Calculated properties

At the PBEsol level, Si self-diffusion along the Σ7 (321)[-111] symmetric tilt grain boundary in diamond-cubic Si (charge 0) (remark: not checked against measurements) shows an E_m of the Si vacancy along [-111] of 2.04 eV, an E_m of the Si vacancy along [1-45] of 2.04 eV, a migration energy of the Si self-interstitial atom (SIA) in the [-111] direction of 0.93 eV and a migration energy of the Si self-interstitial atom (SIA) in the [1-45] direction of 1.02 eV.